Compound & Symmetry & System & Theory & Remark & Net moment [μB per atom] \\
\hline
VF$_{3}$ & Pm$\bar{3}$m, No. 221 & - & LDA+U & - & 0.5 \\
Mg$_{2}$TiCd & P4/mmm, No. 123 & - & rSCAN & not the ground state & 0.5 \\
Co5Si & Cmmm & - & optB88-vdW & - & 0.9 \\
D019 WCo$_{3}$ & P6$_{3}$/mmc, No. 194 & -3% [0001] uniaxial strain & r²SCAN & - & 0.3 \\